DFT results

When diffusion of chromium in bulk copper is calculated with RPBE (remark: the same calculation in r2SCAN missed its lab check), the relative stability of substitutional Cr (energy above the lowest-energy Cr state there) is 0.00 eV and the energy of the Cr_Cu–V_Cu pair relative to the most stable Cr state there is 1.02 eV.